Task: estimate the DFT-PBEsol result for the (11-20) surface of Ni3GeSi (space group P-6m2) (5.7 Å film).
Answer: surface energy per unit area 1.80 J/m²

Task: estimate the DFT-HSE06 result for a (001)-oriented IrPTe surface (space group Pbca) (12.2 Å thick film).
Answer: ionization potential 5.27 eV

Q: What does DFT-PBEsol give for YbNi2AsP (space group Fmm2) (remark: doubtful: it relaxed to a cell whose proportions differ from the given one's by over 8%)?
A: The S-wave velocity of the polycrystalline material is 2.664 km/s and the Debye temperature Θ_D from the average sound velocity is 363.1 K.

Q: What does AM05 give for ordered Mg0.2Cd0.2Hg0.6Te (space group Imm2)?
A: The calculated band gap E_g is 0.22 eV.

Q: What does optPBE-vdW give for a Zn-on-Ga substitution (Zn_Ga) in ordered In0.5Ga0.5AlO3 (space group R3m) (1 of 4 replaced)?
A: The net spin magnetization integrated over the cell is 1 μB and the largest local magnetic moment (spin contribution) is 0.278 μB.

Task: estimate the DFT-r2SCAN result for Cd6S5Se (space group Cm).
Answer: a-axis length 21.80 Å, lattice parameter b 4.195 Å and c lattice constant 6.827 Å

Task: estimate the PET-MAD-S 1.6 (machine-learned potential) result for a neutral missing Ir atom (v_Ir) (site 2 of 3) in La2Ir4CuGa3 (space group P-4m2) (30-atom host supercell, chemical potentials taken from the elemental phases).
Answer: defect formation enthalpy ΔH_f 1.12 eV

Task: estimate the DFT-PBEsol result for Ba3AuAg3 (space group C2/m).
Answer: Debye temperature Θ_D from the average sound velocity 145.5 K

Q: What does r2SCAN+rVV10 give for a (010)-oriented Nb2WRuO8 surface (space group Cmmm) (3.4 Å thick film) (remark: doubtful: a missing or small moment may come from starting with too little spin, or none)?
A: The electronic DOS in a window of about ±0.2 eV centered on the Fermi energy is 1.074 states/eV per atom.

Q: What does DFT-PBEsol give for a neutral missing P atom (v_P) (site 1 of 5) in Ga3Al3P5Sb (space group P3m1) (36-atom host supercell, chemical potentials taken from the elemental phases)?
A: The defect formation enthalpy ΔH_f is 3.68 eV.

Task: estimate the DFT-PBEsol result for a (100)-oriented BaCaPt surface (space group P4/nmm) (9.4 Å thick film).
Answer: E_vac − E_F 2.55 eV

Task: estimate the MS-B86bl result for a (10-10) film of Y3PSe2 (parent-cubic {211} orientation, thickness of about 14 Å, with replacement of the outermost yttrium by lanthanum).
Answer: E_vac − E_F 2.47 eV

Q: What does DFT-HSE06 give for the (110) surface of TaN (space group I41md) (9.2 Å film)?
A: The electron affinity is 2.39 eV.

Task: estimate the DFT-r2SCAN result for Mg5Pt6In (space group Immm).
Answer: calculated band gap E_g 0.00 eV

Task: estimate the TM result for KAgC2 (space group P4/mmm).
Answer: mean atomic volume 23.2 A^3/atom

Q: What does DFT-r2SCAN give for the (100) surface of BaAsF (space group Cmcm) (8.9 Å film)?
A: The E_vac − E_F is 2.38 eV.

Task: estimate the DFT-r2SCAN result for a neutral missing Cu atom (v_Cu) (site 5 of 5) in Pt2NiAgCu8 (space group P2/m) (cell size N_atoms = 24).
Answer: mean radial displacement of the defect's first coordination shell (positive outward) -0.022 Å and maximum host-atom displacement Δr_max 0.151 Å

Q: What does r2SCAN+D3(BJ)-ATM give for a Sn-on-In substitution (Sn_In) (5-fold site) in ordered BaMg2In1.5Ga0.5 (space group C222) (1 of 9 replaced)?
A: The electronic DOS in a window of about ±0.4 eV centered on the Fermi energy is 0.530 states/eV per atom.

Task: estimate the DFT-r2SCAN result for Co substituting for Al (next to 9 Al and 3 Mo) in MoAl5 (space group C2/c) (1 in 30).
Answer: substitutional energy 0.23 eV

Q: What does BEEF-vdW give for a (100)-oriented Co5Cu2 surface (space group Immm) (6.2 Å thick film) (remark: doubtful: it includes the strain energy of another functional's geometry)?
A: The surface energy per unit area is 2.16 J/m².

Q: What does DFT-PBEsol give for LiCd2GaSe3S (space group Cm)?
A: The theoretical density is 4.778 g/cm³, the mean nearest-neighbor separation is 2.423 Å, the a-axis length is 8.387 Å, the lattice parameter b is 8.360 Å, the c lattice constant is 7.009 Å and the angle β between the conventional lattice vectors a and c is 126.2 degrees.

Q: What does r2SCAN+D3(BJ) give for neutral Mg on the Al site (Mg_Al) (8-fold site) in SrMgInAl2 (space group Imm2) (cell size N_atoms = 25)?
A: The electronic DOS in a window of about ±0.4 eV centered on the Fermi energy is 0.276 states/eV per atom.

Task: estimate the MACE-MPA-0 (machine-learned potential) result for Ca4RhAu3 (space group R-3m).
Answer: VRH shear modulus G 21.83 GPa, E_VRH 57.16 GPa, elastic stiffness constant C11 82.04 GPa, elastic stiffness constant C12 35.54 GPa, elastic stiffness constant C13 33.39 GPa and elastic stiffness constant C33 81.00 GPa

Task: estimate the DFT-PBEsol result for a (001) film of NiAu2Zn2 (thickness ≈ 11 Å, indices referred to the ordered cell).
Answer: E_vac − E_F 4.49 eV